Within MACE-MPA-0 (machine-learned potential), rhombohedral Cu₂GaO₄Sc [No. 166] (superlattice period 1 + 1) is found to have a volume of 12 Å³/atom.